DFT (LDA) predicts that InSb has an a of 6.462 Å, a mass per unit volume of 5.824 g/cm3, a mean nearest-neighbour (NN) spacing of 2.798 Å and an average distance from In to its 4 nearest neighbors of 2.798 Å. When InSb (F-43m) is measured, a = 6.5 Å (single crystal) and the density is 5.7751 g/cm³ (zincblende, 300 K).
DFT (PBE) predicts that the neutral point defect v_{Co} (site 1 of 2) in NiCo3Si8 [Pmmm] (24-atom cell) has an average outward movement of the atoms coordinating the defect site of -0.076 Å and a largest atomic shift in the host crystal of 0.114 Å.
DFT (r2SCAN) gives the (111) surface plane of vacancy-ordered double perovskite SnCs2Br6 [Fm-3m] (6.2 Å film) a VBM depth below vacuum of 6.59 eV.
DFT (PBEsol) predicts that Cl substituting for C (site 1 of 4) in Ti3Ta2Nb3C4 [P3m1] (25% Cl) has an a of 3.035 Å, a unit-cell parameter c of 21.87 Å, a mean dopant–neighbour distance over the 6 closest atoms of 2.762 Å and a ΔV_atom/V_atom of 9.169 %.
DFT (PBEsol) predicts that the neutral point defect v_{Si} (site 5 of 6) in CSi3 [P3m1] (under -0.5% of biaxial strain in the (0001) plane, 32-atom cell) has an average outward movement of the atoms coordinating the defect site of -0.412 Å and a largest atomic shift in the host crystal of 0.490 Å.
DFT (PBE) predicts that the (100) surface plane of MnP-type ZrTe [Pnma] (14.8 Å film) has an electronic density of states near the Fermi level (within about 0.2 eV) of 0.787 states/eV per atom.
revPBE predicts that ordered W0.5Mo0.5Si2 [C2/m] has an electronic density of states near the Fermi level (within about 0.4 eV) of 0.119 states/eV per atom.
DFT (PBEsol) predicts that Zn substituting for Cu in Cu2O [Pn-3m] (1 in 16) has an a of 4.259 Å, a mean dopant–neighbour distance over the 2 closest atoms of 1.963 Å and a ΔV_atom/V_atom of 0.657 %.
DFT (PBEsol) gives NbAsP [Cm] a formation energy per atom of -0.68 eV atom⁻¹.
DFT (r2SCAN) gives the point defect Bi_{Te} in trigonal Te (under +1.2% of biaxial strain in the (0001) plane, 1 in 27) (remark: doubtful: it includes the strain energy of another functional's geometry) an energy of substitution of -0.05 eV.
vdW-DF-C09 predicts that a sheet of ordered Hf0.5Zr0.25Ti0.25S2 [P2/m] (1 layer) has a m_h* (harmonic average over directions) of 0.218 m_0.
revPBE predicts that the (110) surface plane of BaSi2 [I4_1/amd] (8.3 Å film) has an electron work function of 3.02 eV.